First-principles data

NaLiNb2O6 (R3), +3% shear strain between [0001] and [11-20] by GGA-PBE (remark: doubtful) => electron effective mass m* 2.38 m_e
Cr3Ru3P2 (Pm, No. 6) by GGA-PBEsol => average Cr-site bond length (first coordination sphere) 2.602 Å
PbSn3O4 (Cm, No. 8), under 0.5 GPa pressure by rev-vdW-DF2 => mean atomic volume 17.9 A^3/atom
NbSn3S7Se (P3m1, No. 156) by rev-vdW-DF2 => mean atomic volume 22.6 A^3/atom